Computed values

When a P_{Ge}-Bi_{Ge} pair in germanium-I (at the measured lattice, charge 0, atom: Bi with 3 Ge at 2.71 Å and 1 P at 3.26 Å, part of the defect) is calculated with r2SCAN, the Bi Bader charge q (ground state) is 0.19 e. We ran r2SCAN on vacancy-assisted Bi migration in iridium oxide (IrO2) (P42/mnm, tetragonal) (Ir-site substitutional–vacancy pair, vacancy also on the Ir site) and found that its Bader charge on Bi at the saddle point is 2.28 e, its magnetic moment of Bi at the transition state is 0 μ_B, its saddle-point relaxation volume is 13.6 Å³ and its shortest Bi-O interatomic distance at the saddle point is 2.13 angstrom.